We ran rev-vdW-DF2 on MgZn2-type TiZn₂ (remark: not checked against measurements) and found that its harmonic formation enthalpy at 298 K is -0.194 eV atom⁻¹.
When B₄Rh₅ (#194) is calculated with RPBE//rev-vdW-DF2 (remark: not checked against measurements; has imaginary modes), the harmonic formation enthalpy at 298 K is -0.392 eV atom⁻¹.
We ran rev-vdW-DF2 on tungsten diiodide (WI₂) (#64) (remark: not checked against measurements) and found that its harmonic-phonon reaction enthalpy for formation from solid W and I2 gas (298 K, 1 bar) is -0.415 eV atom⁻¹.
When β-silicon triboride is calculated with r2SCAN+rVV10//rev-vdW-DF2 (remark: not checked against measurements), the harmonic formation enthalpy at 298 K is -0.044 eV atom⁻¹.
When ZnP4 (P41212) is calculated with optB88-vdW//rev-vdW-DF2 (remark: not checked against measurements), the enthalpy of formation at 298 K from solid Zn and black phosphorus (harmonic approximation) is -0.122 eV atom⁻¹.
We ran r2SCAN+rVV10//rev-vdW-DF2 on hafnium dodecaboride (HfB₁₂) (#225) (remark: not checked against measurements) and found that its harmonic formation enthalpy at 298 K is -0.203 eV atom⁻¹.
When OV₈ (#136) is calculated with optB88-vdW//rev-vdW-DF2 (remark: not checked against measurements; open d shells are described poorly without a U), the harmonic-phonon reaction enthalpy for formation from solid V and O₂ gas (298 K, 1 bar) is -0.530 eV atom⁻¹.
When molybdenum dichloride dioxide (MoO₂Cl₂) (#9) is calculated with optB88-vdW//rev-vdW-DF2 (remark: not checked against measurements; has imaginary modes), the harmonic enthalpy of formation at 298 K from solid Mo, O₂ gas at 1 bar and Cl₂ gas at 1 bar is -1.664 eV atom⁻¹.
When L12 NbZn₃ (#221) is calculated with rev-vdW-DF2 (remark: not checked against measurements), the harmonic formation enthalpy at 298 K is -0.165 eV atom⁻¹.
We ran optB88-vdW//rev-vdW-DF2 on oxyvanite (trivanadium pentoxide) (remark: not checked against measurements; open d shells are described poorly without a U) and found that its harmonic-phonon reaction enthalpy for formation from solid V and O₂ gas (298 K, 1 bar) is -2.574 eV atom⁻¹.
We ran rev-vdW-DF2 on iridium(III) bromide (IrBr₃) (#12) (remark: not checked against measurements; has imaginary modes) and found that its harmonic-phonon reaction enthalpy for formation from solid Ir and Br₂ gas (298 K, 1 bar) is -0.486 eV atom⁻¹.
We ran r2SCAN+rVV10//rev-vdW-DF2 on β′-MoO3 (P21/c) (remark: not checked against measurements) and found that its harmonic-phonon reaction enthalpy for formation from solid Mo and O₂ gas (298 K, 1 bar) is -2.078 eV atom⁻¹.
We ran optB88-vdW//rev-vdW-DF2 on α-boron oxide (remark: not checked against measurements; has imaginary modes) and found that its ΔH_f(298 K) from α-B(s) and O₂(g, 1 bar), harmonic approximation is -2.526 eV atom⁻¹.
We ran r2SCAN+rVV10//rev-vdW-DF2 on nickel monophosphide (NiP) (#61) (remark: not checked against measurements) and found that its enthalpy of formation at 298 K from solid Ni and black phosphorus (harmonic approximation) is -0.481 eV atom⁻¹.
When C14 HfAl2 (P63/mmc) is calculated with optB88-vdW//rev-vdW-DF2, the harmonic formation enthalpy at 298 K is -0.429 eV atom⁻¹.